(001)-oriented polar orthorhombic Hf0.5Zr0.5O2 (space group Pca2_1) between short-circuited carbon-terminated TaC(111) electrodes, 8 cation planes thick, ordered alloy, rock-salt TaC strained to fit the film, single domain, polarization counted from cubic fluorite, at the interface that the polarization points away from
functional: r2SCAN+rVV10
remark: not checked against measurements; an electrode reconstructed; an interface reacted
2D density of O(film)···C(electrode) close contacts: 3.8 per nm²
minimum O(film)–C(electrode) interatomic distance d_min: 1.32 Å
mean contact distance between the film's oxygen and the electrode's carbon atoms: 1.35 Å
2D density of O(film)···Ta(electrode) close contacts: 11.4 per nm²
minimum O(film)–Ta(electrode) interatomic distance d_min: 2.02 Å
mean contact distance between the film's oxygen and the electrode's tantalum atoms: 2.12 Å